{"compound": "TiCoGe2", "space_group": "P4/nmm, No. 129", "system": "(100) slab, film 9.2 angstroms in thickness", "method": "HSE", "D(E) averaged from about 0.2 eV below to about 0.2 eV above EF [states/eV per atom]": 0.363}
{"compound": "Ru5CoAl6", "space_group": "P4/mmm", "system": "neutral Ru vacancy (site 1 of 3), 24-atom cell", "method": "r2SCAN+SOC", "D(E) averaged from about 0.4 eV below to about 0.4 eV above EF [states/eV per atom]": 0.663}
{"compound": "NbCuSe2", "space_group": "P63mc, No. 186", "system": "(11-20) slab, film 3.5 angstroms in thickness", "method": "HSE", "remark": "doubtful", "CBM depth below vacuum [eV]": 4.63}
{"compound": "PbP2O6", "space_group": "P21/c, No. 14", "system": "neutral hydrogen interstitial defect (H_i), 72 atoms per supercell, pure elements as reference", "method": "TM", "remark": "doubtful: it includes the strain energy of another functional's geometry", "E_form [eV]": 2.53}
{"compound": "strontium metaniobate", "space_group": "Pbam, No. 55", "method": "SevenNet-0 (machine-learned potential)", "B0 [GPa]": 96}
{"compound": "K2TiFeO6", "space_group": "P4mm, No. 99", "system": "niobium incorporated on the titanium sublattice (Nb_Ti), substitution level 1/4", "method": "r2SCAN+rVV10", "D(E) averaged from about 0.4 eV below to about 0.4 eV above EF [states/eV per atom]": 0.140, "M_tot per cell [μ_B]": 10.1, "maximum local spin moment [μ_B]": 2.127}
{"compound": "zinc-blende InAs", "space_group": "F-43m", "system": "B substituting for In, 12.5% B", "method": "HSE", "computed E_gap (HOMO-LUMO) [eV]": 0.195}
{"compound": "ordered Sc0.4In0.4Ga0.2N", "space_group": "Immm, No. 71", "method": "BEEF-vdW", "remark": "doubtful", "directional harmonic mean hole mass ⟨1/mh*⟩⁻¹ [m₀]": 0.499}
{"compound": "orthorhombic BeSiN2", "space_group": "Pna21", "system": "(100) surface, 7.5 Å film", "method": "r²SCAN", "computed direct gap Eg,dir [eV]": 2.961}
{"compound": "TiRhCuAl", "space_group": "F-43m, No. 216", "system": "zinc incorporated on the aluminum sublattice (Zn_Al), substitution level 1/8", "method": "SevenNet-0 (machine-learned potential)", "substitutional energy [eV]": 0.63}
{"compound": "Mn2Fe5", "space_group": "P-1, No. 2", "method": "GGA-PBEsol", "mean atomic volume [Å^3/atom]": 10.7}
{"compound": "RbTi5Se8", "space_group": "C2/m", "system": "neutral Se vacancy (site 1 of 4), 28-atom cell, from the pure elements", "method": "r2SCAN+D3(BJ)", "remark": "doubtful: it includes the strain energy of another functional's geometry", "E_form [eV]": 3.96}
{"compound": "YSc2N3", "space_group": "Cmcm", "system": "(100) surface, 11.4 Å film", "method": "TASK", "computed direct gap Eg,dir [eV]": 1.772}
{"compound": "TiHf2S6", "space_group": "P-31m, No. 162", "method": "LDA", "remark": "doubtful: it includes the strain energy of another functional's geometry", "formation enthalpy [eV atom⁻¹]": -1.60}
{"compound": "ordered PbS0.375Se0.125Te0.5", "space_group": "R-3m, No. 166", "system": "neutral selenium on the lead site (Se_Pb) (next to 3 S and 3 Te), periodic cell with 32 atoms", "method": "GGA-PBEsol", "computed largest gap near EF [eV]": 0.479, "computed E_gap (HOMO-LUMO) [eV]": 0.479}
{"compound": "La7Bi3N2", "space_group": "I4/mmm, No. 139", "method": "r²SCAN", "D(E) averaged from about 0.4 eV below to about 0.4 eV above EF [states/eV per atom]": 0.759}
{"compound": "ordered Ba0.5Sr0.25Ca0.25TiO3", "space_group": "I4mm, No. 107", "method": "r²SCAN", "formation enthalpy [eV atom⁻¹]": -3.45}
{"compound": "La8Ge3AsTe4", "space_group": "R-3m, No. 166", "system": "neutral missing tellurium atom (v_Te) (site 2 of 2), periodic cell with 32 atoms", "method": "r²SCAN", "D(E) averaged from about 0.4 eV below to about 0.4 eV above EF [states/eV per atom]": 0.373}
{"compound": "InAlSe2", "space_group": "I4/mcm", "system": "(100) surface, 4.1 Å film", "method": "MACE-MPA-0 (machine-learned potential)", "surface energy per unit area [J m-2]": 0.19}
{"compound": "VMoPt14", "space_group": "P4/mmm, No. 123", "method": "GGA-PBEsol", "D(E) averaged from about 0.4 eV below to about 0.4 eV above EF [states/eV per atom]": 1.012, "spin polarisation near the Fermi level [%]": 4.19, "maximum local spin moment [μ_B]": 0.319}
{"compound": "ordered Hg0.2Zn0.8S0.6Se0.4", "space_group": "Imm2, No. 44", "system": "(100) slab, film 5.9 angstroms in thickness", "method": "LDA", "computed band gap [eV]": 1.60}
{"compound": "La2GaTe", "space_group": "Cmcm", "system": "(001) surface, 8.7 Å film", "method": "r²SCAN", "electron work function [eV]": 2.83}
{"compound": "Ba2HgAsSb", "space_group": "P21/m, No. 11", "system": "(100) slab, film 15.3 angstroms in thickness", "method": "vdW-DF3-opt1", "remark": "doubtful: it includes the strain energy of another functional's geometry", "surface energy per unit area [J m-2]": 0.40}
{"compound": "Fe3Co4", "space_group": "R-3m, No. 166", "system": "neutral missing cobalt atom (v_Co) (site 1 of 2), periodic cell with 28 atoms", "method": "TM", "D(E) averaged from about 0.4 eV below to about 0.4 eV above EF [states/eV per atom]": 0.637, "spin polarisation near the Fermi level [%]": -48.18, "M_tot per cell [μ_B]": 58.53, "maximum local spin moment [μ_B]": 2.802}
{"compound": "La2BiTe", "space_group": "I41/amd, No. 141", "system": "(001) slab, film 9.7 angstroms in thickness", "method": "optPBE-vdW", "remark": "doubtful", "D(E) averaged from about 0.2 eV below to about 0.2 eV above EF [states/eV per atom]": 0.491}
{"compound": "ScRhCuAl", "space_group": "F-43m, No. 216", "system": "(110) slab, film 8.7 angstroms in thickness", "method": "LDA", "remark": "doubtful: it includes the strain energy of another functional's geometry", "surface energy per unit area [J m-2]": 1.62}
{"compound": "Mg2NiO4", "space_group": "Imma, No. 74", "system": "palladium incorporated on the nickel sublattice (Pd_Ni), substitution level 1/8", "method": "HSE", "remark": "doubtful: it includes the strain energy of another functional's geometry", "substitutional energy [eV]": 0.87}
{"compound": "Ti2Ta5", "space_group": "I4/mmm", "system": "neutral Ti vacancy, 35-atom cell, Ta-rich", "method": "HSE", "remark": "doubtful: it includes the strain energy of another functional's geometry", "E_form [eV]": 0.46}
{"compound": "niobium diselenide", "space_group": "P63/mmc, No. 194", "method": "rMS-RPBEl", "D(E) averaged from about 0.4 eV below to about 0.4 eV above EF [states/eV per atom]": 0.606}
{"compound": "barium thiosilicate", "space_group": "P21/m, No. 11", "system": "neutral missing sulfur atom (v_S) (site 1 of 3), periodic cell with 28 atoms", "method": "WC", "computed largest gap near EF [eV]": 1.992, "computed E_gap (HOMO-LUMO) [eV]": 1.992}
{"compound": "ordered Nb0.6Ta0.4N", "space_group": "Cm, No. 8", "method": "r²SCAN", "formation enthalpy [eV atom⁻¹]": -1.37}
{"compound": "LiNbO3-type zinc metatitanate", "space_group": "R3c, No. 161", "system": "tantalum incorporated on the titanium sublattice (Ta_Ti), substitution level 1/14", "method": "r²SCAN", "a-axis length [Å]": 5.095, "unit-cell edge length c [Å]": 13.76, "mean dopant-site bond length (CN = 3) [Å]": 1.921, "atomic volume change ΔΩ/Ω0 [%]": 0.555}